Calculated properties

Calculations on Sn on Ga's site next to a vacancy of As in zinc-blende GaAs (F-43m) (in its lowest form at each charge) with DFT-HSE06 yield a transition level (2+/0) above Ev of 0.66 eV, a pressure coefficient of ε(+2/0) − EV of -58 meV/GPa and a pressure coefficient of the depth of the (+2/0) charge transition level below the conduction band edge of 175 meV/GPa. With optB86b-vdW on r2SCAN geometries, we obtain for vacancy-assisted Cd migration in copper (Cu) (Fm-3m, No. 225) (on Cu's site, paired with a vacancy of Cu) (remark: the same calculation in r2SCAN missed its lab check on differences between solutes) a diffusion activation energy at the equilibrium vacancy concentration of 1.64 eV and a Q at fixed vacancy concentration of 0.50 eV. With DFT-HSE06, we obtain for an interstitial Ge atom in alpha-calcium fluoride (in the lowest form on its migration path) (remark: depends on the cell's size; not checked against measurements) a ΔV_rel (q = +2, EF = EV) of 23.9 Å3 and an Ω_rel for q = +2 with EF at the conduction-band minimum of 48.3 Å3. Calculations on Ca replacing Al complexed with Mg replacing Al in sapphire (alumina) (charge -1, spin 1/2, about C1 symmetry, nucleus: Al with 6 O at 1.85 to 1.98 Å, 1.85 Å from the atom with the most spin) with DD-PBE0 on HSE06 geometries (remark: the isotropic part lacks core polarization) yield a ²⁷Al isotropic hyperfine coupling constant of -12.7 MHz and a b(²⁷Al) = (A∥ − A_iso)/2 of 0.99 MHz. With rev-vdW-DF2, we obtain for the reaction MoCp2* → Mo(cyclo[CCHCHCHCH])(Cp)* + H* on Si-terminated Mo5Si3(110) a breaking C-H bond distance at the TS of 1.65 Å, an imaginary frequency of the transition state (magnitude, rigid slab) of 506 cm-1, a net Bader charge of the adsorbate at the transition state of -0.14 e and a ZPE correction to the forward barrier of -0.10 eV. Calculations on a cluster of 3 Pt atoms on the bare RuO2(110) surface (lowest form found, unreacted with the surface) with DFT-PBEsol (remark: the same calculation in r2SCAN+rVV10 missed its lab check; the program warned about an electronic state; the slab's magnetism may be an artefact) yield an E_bind per atom, free-atom reference (positive = stable) of 4.68 eV. With RPBE ΔSCF on r2SCAN+rVV10 geometries, we obtain for a Cl atom (bonded to Si, and to Ta of the surface; Cl-Si 2.50 Å, Cl-surface Ta 2.52 Å; one of 3 alike) of intact adsorbed Si2Cl6 on distorted form of the adsorbate-free c-TaN(100) surface (coverage 0.65 per nm²) (remark: its lab check passed, but had no case like this; the thin slab distorts; the surface is metastable, as it has a lower form; partly dissociated, with a bond stretched by over 18%; the slab is probably too thin, so it may be 0.4 eV off) a Cl 2p3/2 BE (vs. EF, one-point calibration to experiment) of 199.05 eV. Calculations on Br on O's site in β-Ga2O3 (C2/m) (on the O site with 3 Ga neighbours at a mean 1.91 Å, net spin 0 μB at charge +3 and 1 μB at charge +2) with DFT-HSE06 (remark: one charge is never the lowest (negative U)) yield a total mass-weighted distortion ΔQ (+3/+2) of 5.34 amu^½ Å and a ΔR_max between charge states +3 and +2 of 0.59 Å. Calculations on an O atom (of a hydroxyl; neighbours Zn at 1.99 Å (which has 4 O), Zn at 2.07 Å (4 O), In at 2.17 Å (5 O); H at 1.022 Å; 1.02 Å from the defect) at interstitial H (charge +1; as a hydroxyl; nearest metals Zn at 2.4 Å, Zn at 2.5 Å, Zn at 2.5 Å, Zn at 2.6 Å and In at 2.7 Å) in amorphous In-Zn mixed oxide with a molar In-to-Zn ratio of 1:5 with HSE06 ΔSCF on r2SCAN geometries (remark: a learned potential made the glass; without the cell's charged background, about 0.2 eV higher per unit of positive charge) yield a ΔBE(O 1s) relative to the O mean in the defect-free film of 1.34 eV. Calculations on a surface O atom (bonded to 5 Mg, and to B of the adsorbate; 0.3 Å above the adsorbate-free surface's top heavy atom) beside reacted B2H6 (rearranged) on bare MgO(100) surface (coverage 0.71 per nm²) with r2SCAN ΔSCF on r2SCAN+rVV10 geometries (remark: its lab check passed, but had no case like this; other products may be lower) yield an EB(O 1s) (adsorbate-free surface E_vac = 0, calibrated to one experimental line) of 535.68 eV, an O 1s BE shift from the substrate signal of 1.81 eV, an initial-state component of the O 1s binding energy shift with respect to the substrate line of 1.63 eV and a final-state contribution to the O 1s core-level shift relative to the substrate peak of 0.18 eV. With ωB97M-V/SMD//B3LYP-D4, we obtain for acetic acid-induced Si–O scission in Si(OSiH3)2F-OSiH3 (a cluster mimicking SiO2) in aqueous medium (3 further explicit waters, etchant at 1 mol/L, associative path) (remark: this method missed its lab check) a Gibbs energy change ΔG for forming the prereaction complex from the separated reactants at 25 °C of 24.8 kJ mol⁻¹, an activation free energy from the separated reactants to the first transition state (Si–O bond formation) at 25 °C of 56.4 kJ mol⁻¹, a ΔGIM relative to the sum of the isolated reactants (adduct intermediate, T = 25 °C) of 53.9 kJ mol⁻¹, a Gibbs free energy ΔG at 25 °C of the second transition state, in which the Si–O bond breaks and H is transferred, referenced to infinitely separated reactants of 75.9 kJ mol⁻¹ and a free energy of the product complex with respect to the isolated reactants at 25 °C of 60.9 kJ mol⁻¹. With LC-ωPBE-D3(BJ)/SMD//B3LYP-D4, we obtain for the aqueous cleavage of the Si-Si bond of Si(OH)3-Si(GeH3)3 (a cluster model of SiGe) by water (3 further explicit waters, in pure water, direct path with no adduct) (remark: this method missed its lab check; the change with temperature is unreliable) a log10 of the reaction rate per bond in 1/s from the Eyring equation for pure water at 80 °C of -2.9 and a log10 of the reaction rate per bond in 1/s from the Eyring equation for pure water at 160 °C of -1.7. With DFT-r2SCAN, we obtain for substitutional Si on a Cu site at the metastable Al-terminated θ-CuAl2(001)/N-terminated WC-type TaN(0001) coincidence interface (substituting for Cu 2.6 Å from the interface plane, one solute atom per 1.08 nm², matched at 3:15 surface cells, rotated by 15°, TaN strained by 0.1% and -3.7%) (remark: not checked against measurements; an idealized interface, with no sites tried inside the TaN; the clean interface may be only metastable; a lower structure may exist) a segregation energy relative to a substitutional site in bulk CuAl2 (negative = favorable segregation) of -0.43 eV. With r2SCAN ΔSCF on HSE06 geometries, we obtain for an O atom (bonded to 1 P at 1.60 Å and 1 Ge at 1.75 Å with an angle of 141°; bonded to the added P; 3.5 Å into the amorphous GeO2 from the interface) at a Ge dangling bond (backed by three O) with P in place of the Ge (charge 0; 5.1 Å into the amorphous GeO2 from the interface) in a stack of nitrided GeO2/Ge(001) (remark: atoms' shifts narrowly missed their lab check; one small model of the interface) a ΔBE(O 1s) vs. the interior mean of defect-free amorphous GeO2 of 0.01 eV. Calculations on HCOOH* dissociation to CHOH* + O* on CO/Ir(111) with 3.9 CO species/nm² (1.03 nm² cell) with optB88-vdW//rev-vdW-DF2 (remark: the same calculation in rev-vdW-DF2 missed its lab check on clean surfaces' barriers) yield an activation energy from the adsorbed reactant of 1.09 eV, an Ea,rev (from separately adsorbed products) of 0.74 eV, a transition-state energy relative to the gas-phase reactant of 0.39 eV and a ΔETS relative to the clean surface (gas-phase reference for both) of 0.22 eV. With r2SCAN with HSE06 band edges, we obtain for an interstitial Mn atom in indium nitride (InN) (remark: a lower state may be missing; a further charge may be stable; this method missed its lab check) a lowest charge state that is stable of 1 e. Calculations on one H2S molecule on free-standing monolayer h-BN with a pyrene-shaped 16-atom pore (four fused rings) whose 10 edge atoms are each terminated by one H (the relaxed defect's two sides differ, and one is called the upper) with r2SCAN+rVV10 (remark: r2SCAN+rVV10 missed its lab check on the few such cases measured) yield an energy of the upper-side physisorbed state relative to the separated gas and sheet, negative if bound of -0.310 eV. With DFT-r2SCAN, we obtain for Si replacing Y complexed with a missing O atom in C-type yttrium oxide (charge +2, C1 symmetry, local vibrational mode: the 3rd highest of 4, mainly a stretch of O-Si) a kinetic energy distribution (KED) fraction for the more strongly contributing of 2 O atoms located 1.69 Å from the defect Si of 0.54, a KE(defect Si)/KE(mode) of 0.35, a modal KE fraction (O neighbour, 1.68 Å from defect Si) of 0.02, a fraction of the mode's kinetic energy on an O atom 1.69 Å from the defect's Si (smaller fraction of 2 such atoms) of 0.02 and an angle between ⟨111⟩ and the displacement of the defect Si atom of 21 degrees. With RPBE//rev-vdW-DF2, we obtain for the Si3H8* → SiH3SiH2* + SiH3* step on a mixed Ru/Si-terminated CsCl-type RuSi(110) slab carrying 14.4 extra Si atoms per nm² (0.97 nm² cell) a transition-state energy relative to the gas-phase reactant of 1.63 eV. Calculations on Si-doped cubic SrTiO3 (Pm-3m) with 12.5% of the Ti sites substituted (2.1×10²¹ cm⁻³) (periodic array of neutral dopants, at the undoped r2SCAN lattice, no spin-orbit coupling) with TASK on r2SCAN geometries (remark: not checked against measurements) yield an energy of the lowest VBM-derived level in the doped crystal relative to the undoped VBM of 0.001 eV, a weight of the lowest split VBM level in the spectral function of 27 %, a ΔE on doping of the 2nd-lowest split VBM level of 0.171 eV and a VBM spectral weight (second split component from the bottom) of 72 %. With ωB97X-D3(BJ), we obtain for the vapor-phase conversion of CuCl into CuH(GeH3)Cl via GeH4 oxidative addition (remark: a species has a lower, rearranged form; a species is a high-lying triplet, not what would really form) a S(products) − S(reactants) at 298 K and 1 bar of -84.8 J/(mol K) and a zero-point vibrational energy contribution to the heat of reaction of -5.3 kJ mol⁻¹. Calculations on the aqueous-phase H3PO4 attack that cleaves the Y–O bond of the Y-silicate model cluster Y(OH)2(H2O)-OSi(OH)3 (3 further explicit waters, etchant at 1 mol/L, a path on which the metal first binds the new group) with PBE0-D3(BJ)/SMD//B3LYP-D4 (remark: this method missed its lab check; the metal has fewer neighbors than in many solids, so may react far more easily than its film; the metal may hold too few waters; ωB97M-V's barriers on metals are below measured ones; forms with a further bridge, which can be much lower, were left out) yield a Gibbs energy of activation at 25 °C taken as the largest increase from the reactants or any preceding minimum of 40.6 kJ mol⁻¹. With PBEsol on HSE06 geometries, we obtain for C replacing O complexed with Sc replacing Hf in monoclinic hafnium oxide (P2_1/c, No. 14) (charge 0, spin 1/2, on the O site with 3 Hf at a mean 2.08 Å, about C1 symmetry) a sum of C atomic spin populations of 0.58 electrons, a sum of Hf atomic spin populations of 0.12 electrons, a sum of O atomic spin populations of 0.28 electrons and a sum of Sc atomic spin populations of 0.01 electrons. With DFT-r2SCAN, we obtain for a Ga atom (bonded to 4 O; 3.74 Å from the defect) at an O vacancy (charge 0; the missing O was bonded to 3 In; nearest metals In at 1.7 Å, In at 2.0 Å, In at 2.3 Å, Ga at 3.0 Å and Ga at 3.5 Å) in amorphous mixed oxide of indium, gallium and zinc in the atomic proportions 3:2:1 (remark: not checked against measurements; a learned potential made the glass; with the core hole its sign may differ) an initial-state Ga 1s binding energy relative to the average for gallium in the defect-free film of 0.34 eV and an initial-state gallium 1s core-electron binding energy minus that of the same atom without the defect of 0.07 eV.